Computed values

TiNiCo6 in P4/mmm, P4/mmm order with 67% unlike pairs | EAM (force field) | atomic volume: 11.8 A^3/atom
Al3Ga3P4As2 in P3m1 | PBEsol+SOC | atomic volume: 21.1 A^3/atom
intermetallic FeCo5 in Cmmm | HISS | atomic volume: 12.0 A^3/atom
intermetallic LaPtIn4Ga2 in P4/mmm, -3% biaxial strain in the (001) plane | DFT-PBEsol | atomic volume: 21.7 A^3/atom
scandium bismuth iron oxide ScBiFe2O6 in R3, spins alternating (0001) planes | DFT-PBEsol | atomic volume: 11.4 A^3/atom
intermetallic TiCoPtZn in F-43m | PET-OMat-S (machine-learned potential) (remark: not the ground state) | atomic volume: 13.9 A^3/atom
CHF3 in P6_3, at 3 GPa | r2SCAN+D3(BJ) | atomic volume: 9.6 A^3/atom
lanthanum zinc cadmium silicide La6Zn4CdSi in Cmmm | DFT (r2SCAN) | atomic volume: 27.0 A^3/atom
ZrTiSi2Se2 in P4mm | DFT-PBEsol | atomic volume: 16.9 A^3/atom
Si9C7 in P3m1 | rev-vdW-DF2 | atomic volume: 11.6 A^3/atom
intermetallic FeRh3Al2 in P4/mmm, -1.6% biaxial strain in the (001) plane | DFT (LDA) | atomic volume: 12.7 A^3/atom
strontium gallium selenide Sr2GaSe4 in P2_1/c | rev-vdW-DF2 | atomic volume: 27.9 A^3/atom